At the r²SCAN level, ordered Sr<sub>0.25</sub>Ca<sub>0.75</sub>Mg<sub>2</sub> [P3m1] (remark: doubtful: it includes the strain energy of another functional's geometry) shows an energy relative to the composition-weighted average of CaMg<sub>2</sub> and SrMg<sub>2</sub> in their P63/mmc forms of 3.314 meV/atom.
According to r2SCAN0, Ge<sub>3</sub>Si<sub>11</sub> [Cm] has a calculated largest energy gap near the Fermi level of 1.763 eV and a calculated ε(lowest unoccupied) − ε(highest occupied) of 1.763 eV.
At the HSE06@PBE level, α-dirhodium trioxide (0001) (9.3 Å slab) shows an ionization energy of 6.02 eV.
According to LDA, Cd3ZnS4 [P-43m] has a calculated largest energy gap near the Fermi level of 0.993 eV and a calculated ε(lowest unoccupied) − ε(highest occupied) of 0.993 eV.
At the r2SCAN+SOC level, ordered Hf<sub>0.4</sub>Zr<sub>0.6</sub>N (100) [C2/m] (9.3 Å slab) (remark: doubtful: it includes the strain energy of another functional's geometry) shows a surface energy per unit area of 2.63 J m-2.
At the GGA-PBE level, a neutral vacancy on the Ga sublattice (next to 3 La and 6 Mg) in Mg<sub>3</sub>La<sub>3</sub>TlGa<sub>2</sub> intermetallic [P3] (periodic cell with 27 atoms) (remark: doubtful) shows a net μ<sub>spin</sub> per cell of 0.499 Bohr magnetons and a maximum spin magnetic moment on a single atom of 0.019 Bohr magnetons.
At the HSE06@PBE level, a sheet of PbSn2O3 [Pmmn] (2 layers) shows a calculated bandgap of 2.12 eV.
According to GGA-PBEsol, phenacite-type trigermanium tetranitride (0001) (6.2 Å slab) has a surface energy per unit area of 2.08 J m-2.
According to LDA, In<sub>4</sub>Ga<sub>2</sub>As<sub>3</sub>Sb<sub>3</sub> [C2] has a formation energy from the elements of -0.17 eV/atom.
At the WC level, Al3GaTe3Se [Immm] shows a cell volume per atom of 23.8 Å^3/atom.
At the rVV10 level, S substituting for Cl (site 1 of 2) in α-MoCl3 [C2/m] (1 in 24) shows a unit-cell edge length a of 6.141 Å, a cell length b of 9.861 Å, a unit-cell edge length c of 6.285 Å, a mean distance between the dopant and its 2 nearest neighbours of 2.274 Å and a ΔV/V (per-atom volumes) of -0.197 %.
According to LDA, tetragonal lead(II) titanate [P4mm] has a calculated largest energy gap near the Fermi level of 1.701 eV and a calculated ε(lowest unoccupied) − ε(highest occupied) of 1.701 eV.
At the Stillinger-Weber (force field) level, Cd3HgSTe3 [R3m] shows a cell volume per atom of 31.5 Å^3/atom.
According to optB88-vdW, a neutral vacancy on the Ge sublattice (site 2 of 4) in Ge<sub>5</sub>Si [P2<sub>1</sub>] (in the germanium-rich limit, using a cell of 24 atoms) (remark: doubtful: it includes the strain energy of another functional's geometry) has a ΔE<sub>f</sub> of 1.90 eV.
According to vdW-DF-cx, Na<sub>4</sub>BrF<sub>3</sub> [Pm-3m] has a cell volume per atom of 17.8 Å^3/atom.
At the LDA level, the (11-20) surface of CdSnAs<sub>2</sub> (cadmium tin diarsenide) [R-3m] (4.0 Å slab) shows a calculated lowest direct band-gap energy E<sub>dir</sub> of 1.380 eV. In the lab, bulk CdSnAs2 (chalcopyrite, I-42d) shows a band gap of 0.26 eV (298 K).